First-principles data

Task: estimate the HISS result for In substituting for Sn in Fe3SnC (Pm-3m) (1 in 8) (remark: doubtful).
Answer: net spin magnetization integrated over the cell 47.14 Bohr magnetons

Task: estimate the TASK result for AuAl(001) (No. 129) (21.0 Å film).
Answer: density of electronic states g(E) within roughly 0.2 eV on either side of the Fermi level 0.224 states/eV per atom